First-principles data

formula & system & method & shortest N-Ru distance (adsorbate N, surface Ru) [Å] & longest nitrogen-hydrogen bond length in the adsorbate [Å] & d(N–N) in the adsorbate [Å] \\
\hline
N$_2$H$_4$/Ru(10$\bar{1}$5) precovered with dmbd at a density of 1.2 nm⁻² & 1.69 nm² cell, dmbd: 2,3-dimethylbutadiene & rev-vdW-DF2 & 2.19 & 1.05 & 1.46 \\